First-principles data

formula, system, theory, Ge–O–Ge bond angle [degrees]
germanium, "O_i-O_i complex, at the measured lattice, charge 0, Cs symmetry, atom: one of the defect's two O, with 2 Ge as neighbours", r²SCAN, 120